Simulation summary

When AlSc₃O (Pm3̄m) is calculated with LAK, the E_f is -1.5 eV atom⁻¹.
When ZrPdAg (P4/nmm) is calculated with r²SCAN, the average DOS within approximately ±0.2 eV of the Fermi level is 0.585 states/eV per atom, the polarization-averaged intraband plasma energy is 3.769 eV, the Drude ħω_p (ab-plane component) is 4.000 eV, the Drude ħω_p (c-axis component) is 3.259 eV, the ρ_0λ averaged over transport directions is 17.13 10⁻¹⁶ Ω m² and the basal-plane ρλ is 15.01 10⁻¹⁶ Ω m².
When TaTi2InB (P4/mmm) is calculated with HSE (remark: without LO-TO splitting), the maximum zone-center phonon frequency (no LO-TO splitting) is 729 cm⁻¹.
We ran WC on BiLi₂NaI₆ (R3) and found that its theoretical smallest direct gap is 2.566 eV.
When RhScLiAs (F4̄3m) (on the lattice of LiScRhSb) is calculated with r2SCAN50, the theoretical E_g is 2.0 eV.
When 3R-tantalum carbosulfide (R3̄m) is calculated with DFT-LDA, the average DOS within approximately ±0.2 eV of the Fermi level is 0.282 states/eV per atom.
When Zr2SSe3 (Pm) is calculated with HSE06+D3(BJ), the theoretical smallest direct gap is 1.349 eV.
We ran PET-OMat-S (machine-learned potential) on AlCu₂Co₂ (I4/mmm) and found that its elastic stiffness constant C44 is 127.1 GPa, its Voigt-Reuss-Hill Poisson ratio ν_VRH is 0.345, its polycrystalline longitudinal sound velocity is 5.439 km/s, its transverse elastic wave velocity in the polycrystal is 2.643 km/s and its Θ_D (elastic) is 391.1 K.
When Ga₂In₂PAs₃ (R3m) is calculated with optPBE-vdW, the atomic volume is 26 A^3/atom.
When AlPd₂Mg₂ (Immm) is calculated with optB88-vdW, the average DOS within approximately ±0.2 eV of the Fermi level is 0.377 states/eV per atom.
We ran HSE on AlB₄N₅ (I4̄m2) and found that its atomic volume is 7 A^3/atom.
We ran DFT-LDA on NbHf₃C₂Si₂ (P3m1) and found that its average DOS within approximately ±0.2 eV of the Fermi level is 0.466 states/eV per atom.
We ran r2SCAN+SOC on LaHf3 (P-6m2) and found that its E_f is 0.2 eV atom⁻¹.
We ran r²SCAN on Ir₅Cr (Cmmm) (remark: doubtful: two programs disagree under PBEsol) and found that its average DOS within approximately ±0.2 eV of the Fermi level is 0.729 states/eV per atom and its largest atomic spin magnetic moment is 2.341 Bohr magnetons.
We ran mTASK on ScCsSe₂ (C2/c) and found that its CBM effective mass is 2.30 m₀.
We ran GGA-PBEsol on Ga₄InN₅ (I4̄) and found that its reciprocal of the direction-averaged inverse hole effective mass is 0.283 m₀, its Voigt–Reuss–Hill shear modulus is 91.81 GPa, its polycrystalline Young's modulus (Hill) is 234.6 GPa, its elastic stiffness constant C11 is 275.0 GPa and its elastic stiffness constant C12 is 111.3 GPa.